Simulation summary

ScIr2Al in Fm-3m | HSE06 hybrid DFT | density of states within about 0.2 eV of the Fermi level: 0.035 states/eV per atom